fcc copper bicrystal with a Σ3 [1-10] asymmetric tilt boundary joining (11 11 -1) and (115) planes
functional: RPBE
remark: the same calculation in r2SCAN missed its lab check; may depend on the cell's size
GBE (grain boundary energy): 0.400 J/m²

fcc silver bicrystal with a Σ3 [1-10] asymmetric tilt boundary joining (22-1) and (001) planes
functional: GGA-PBEsol
remark: the same calculation in r2SCAN missed its lab check
GBE (grain boundary energy): 0.441 J/m²

Σ59 (7-13)[11-2] symmetric tilt grain boundary in fluorite NiSi2
functional: GGA-PBEsol
remark: not checked against measurements
GBE (grain boundary energy): 1.069 J/m²

Σ33 (225)[1-10] symmetric tilt grain boundary in fcc Al
functional: r²SCAN
remark: this method missed its lab check; a lower structure may exist; may depend on the cell's size
grain boundary energy (γgb): 0.452 J/m²
V_exc per unit area: 0.18 Å